Calculated properties

PBEsol gives the (11-20) surface of alpha-GeTe (6.2 Å slab) a surface energy of 0.5 J/m².
PBEsol predicts that the (11-20) surface of PbSiGe2 [P3m1] (4.2 Å slab) has a mean distance to the nearest neighbour of 2.439 Å, a distance between the film's outermost nuclei of 2.804 Å and a shortest distance between two atoms of 2.350 Å.
r2SCAN gives a neutral As-on-Ga antisite in CuPt-ordered InGaAs2 [R3m] (28-atom cell) a mean outward shift of the defect site's first shell of neighbours of 0.120 Å and a largest shift of a host atom of 0.178 Å.
LDA predicts that a two-dimensional structure of WSnS3Se (remark: doubtful) has a work function of 6.0 eV.
PBE predicts that double perovskite Ba2LiReO6 [Fm-3m] has a formation energy of -2.4 eV per atom.
r2SCAN gives the (110) surface of Ni2Si [Fm-3m] (16.9 Å film) a density of states within about 0.2 eV of the Fermi level of 0.535 states/eV per atom.
vdW-DF-C09 gives a two-dimensional structure of ordered MoSe0.5S1.5 [Cm] (1 ML) an electron affinity of 4.2 eV.
PBE+D3(BJ) predicts that W3S5Te [Cm] has a hole mass (harmonic mean over directions) of 0.775 m_e.